Computed values

amorphous phase of In-Ga-Zn-O with 2:3:1 cation stoichiometry, Zn atom (bonded to 4 O; 3.45 Å from the defect) at an O vacancy (charge 0; the missing O was bonded to 2 Ga and 1 Zn; nearest metals Ga at 1.6 Å, Ga at 1.7 Å, Zn at 2.7 Å, Ga at 3.4 Å and Zn at 3.5 Å) by LAK on r2SCAN geometries (remark: such values missed their lab check; a learned potential made the glass; the sign means little, as η is near 1) → C_Q (e²qQ/h) of ⁶⁷Zn 13.0 MHz
amorphous Ga-Zn oxide (Ga:Zn = 1:2), Zn atom (bonded to 4 O; to 3 O without the defect; 1.81 Å from the defect) at an O vacancy (charge 0; the missing O was bonded to 4 Zn; nearest metals Zn at 1.7 Å, Zn at 1.8 Å, Zn at 2.0 Å, Zn at 3.1 Å and Zn at 3.3 Å) by HSE06 on r2SCAN geometries (remark: such values missed their lab check; a learned potential made the glass) → C_Q (e²qQ/h) of ⁶⁷Zn 27.2 MHz
amorphous In-Zn oxide (In:Zn = 1:5), Zn atom (bonded to 4 O; 3.87 Å from the defect) at interstitial H (charge -1; as a hydroxyl; nearest metals Zn at 2.4 Å, Zn at 2.4 Å, Zn at 2.4 Å, Zn at 2.6 Å and Zn at 2.7 Å) by HSE06 on r2SCAN geometries (remark: such values missed their lab check; a learned potential made the glass; metals trap two of the electrons, and in HSE06 such forms are almost never as stable as charge +1; includes a lasting rearrangement of the glass) → C_Q (e²qQ/h) of ⁶⁷Zn 21.2 MHz
amorphous phase of In-Ga-Zn-O with 2:1:2 cation stoichiometry, Zn atom (bonded to 4 O; 3.67 Å from the defect) at interstitial H (charge -1; as H on metal; nearest metals Zn at 1.7 Å, Ga at 2.0 Å, Zn at 2.0 Å, Ga at 3.1 Å and Zn at 3.2 Å) by HSE06 on r2SCAN geometries (remark: such values missed their lab check; a learned potential made the glass; usually not the lowest form at this charge; the sign means little, as η is near 1) → C_Q (e²qQ/h) of ⁶⁷Zn -17.7 MHz